Computed values

## NaAgNb6O16 in C2, no. 5
DFT-HSE06 results
remark: doubtful: it includes the strain energy of another functional's geometry
excess enthalpy over a mechanical mixture of C2/c AgNb3O8 and C2/c NaNb3O8: 1.000 meV/atom